formula	method	remark	result
Cl on O's site in amorphous In-Ga oxide (In:Ga = 2:1)	r2SCAN meta-GGA	a learned potential made the glass; not checked against measurements; only 4 of 8 sites gave a value; the sites that gave a value needn't be typical	standard deviation over sites of the reaction energy of filling the O vacancy (from ½Cl2, charge +2 when empty and +1 when filled, Fermi level at the conduction band minimum) 0.28 eV
Cl-doped amorphous Ga-Zn-O (one Cl_O, Ga:Zn = 1:2)	HISS	a learned potential made the glass; not checked against measurements	standard deviation over sites of the reaction energy of filling the O vacancy (from ½Cl2, charge 0 when empty and +1 when filled, Fermi level at the conduction band minimum) 0.11 eV; standard deviation over sites of the reaction energy of filling the O vacancy (from ½Cl2, charge +2 when empty and +1 when filled, Fermi level at the conduction band minimum) 0.40 eV